DFT results

regular bond between two silicon atoms near the Si(001)/SiO$_2$ interface, 0.2 Å into the amorphous SiO2 from interface 2, total charge 0, reaction: Si-Si + H2 → Si-H + H-Si by hybrid DFT (HSE06) (remark: one path at one site in one model; a route with other bond changes is lower; not checked against measurements) → forward activation energy 2.46 eV, barrier height for the reverse reaction 2.18 eV
Si₂Ge≡Ge• centre near the SiO$_2$/relaxed Si$_{0.25}$Ge$_{0.75}$(001) interface, 1.4 Å into the Si0.25Ge0.75 from interface 1, total charge 0, reaction: Ge• + H2O → Ge-OH + H by DFT (r2SCAN) (remark: one path at one site in one model; the released atom ends up bonded, not free; not checked against measurements) → forward activation energy 1.46 eV, barrier height for the reverse reaction 0.96 eV, ΔE$_{rxn}$ 0.50 eV
dangling bond of N3≡Ga• type near the Si$_3$N$_4$ interface with both polar faces of GaN, 0.6 Å into the GaN from interface 1, the Ga face, (0001), of GaN against Si3N4, total charge 0, reaction: Ga• + H2 → Ga-H + H by LC-ωPBE (remark: one path at one site in one model; the released atom ends up bonded, not free; not checked against measurements) → forward activation energy 0.60 eV, barrier height for the reverse reaction 1.33 eV, ΔE$_{rxn}$ -0.73 eV
V_O near the a-Al$_2$O$_3$/a-InGaZn$_4$O$_7$ interface, 1.9 Å into the amorphous Al2O3 from interface 1, total charge +2, reaction: H in the O vacancy + H on a nearby anion → the vacancy + H2 by DFT (r2SCAN) (remark: one path at one site in one model; the reactants have a lower arrangement; not checked against measurements) → forward activation energy 0.52 eV, ΔE$_{rxn}$ 0.01 eV
V_O near the a-HfO$_2$/a-In$_3$GaZn$_2$O$_8$ interface, 6.4 Å into the amorphous In3GaZn2O8 from interface 1, total charge +2, reaction: H in the O vacancy + H on a nearby anion → the vacancy + H2 by hybrid DFT (HSE06) (remark: one path at one site in one model; the reactants have a lower arrangement; not checked against measurements) → forward activation energy 1.31 eV, ΔE$_{rxn}$ 0.53 eV
V_O near the a-Al$_2$O$_3$/a-InGa$_3$Zn$_2$O$_8$ interface, 5.1 Å into the amorphous Al2O3 from interface 2, total charge 0, reaction: the O vacancy + H2 → 2 H on its cations by hybrid DFT (HSE06) (remark: one path at one site in one model; the reactants have a lower arrangement; not checked against measurements) → forward activation energy 0.81 eV, ΔE$_{rxn}$ -1.01 eV
intact In–O bond near the amorphous HfO$_2$/amorphous In$_2$O$_3$ interface, 1.1 Å into the amorphous In2O3 from interface 2, total charge 0, reaction: In-O + H2 → In-H + H-O by RPBE (remark: one path at one site in one model; an end point may not be fully relaxed; not checked against measurements) → forward activation energy 0.33 eV, barrier height for the reverse reaction 0.56 eV, ΔE$_{rxn}$ -0.23 eV
•Si≡O_3 centre near the polar-face 4H-SiC/SiO$_2$ interface, 4.6 Å into the amorphous SiO2 from interface 1, the Si face, (0001), of 4H-SiC against SiO2, total charge 0, reaction: Si-H + HF → Si-F + H2 by DFT (r2SCAN) (remark: one path at one site in one model; not checked against measurements) → forward activation energy 1.58 eV, barrier height for the reverse reaction 2.68 eV, ΔE$_{rxn}$ -1.10 eV